Q: What does r2SCAN meta-GGA give for MgGeP2 (space group P-4m2)?
A: The average electronic contribution to the dielectric constant is 8.89.

Task: estimate the r2SCAN+U result for barium molybdenum fluoride (BaMoF6) (space group P-1).
Answer: magnetization M 0.2 μB per atom